Computed values

Calculations on Co on Sn's site in rutile SnO2 [P42/mnm] with DFT-HSE06 (remark: less sure for a partly filled d or f shell; a charge may not be stable; the host's gap may be too narrow; this method missed its lab check) yield a transition level above valence band (-1/-2) of 2.84 eV and a transition level below conduction band (-1/-2) of 0.02 eV. With ωB97M-V/SMD//B3LYP-D4 with 12 explicit outer waters, we obtain for aqueous [Fe(NH3)(H2O)5]³⁺ (octahedral, sextet) a total intrinsic atomic orbital charge on the outer waters of 0.91 e.